Simulation summary

CoSi₂/Si(111) interface, with interfacial Ba
functional: r2SCAN with HSE06 band edges
remark: this method failed its lab check
Schottky barrier Φ_n: 0.64 eV
Schottky barrier Φ_p: 0.48 eV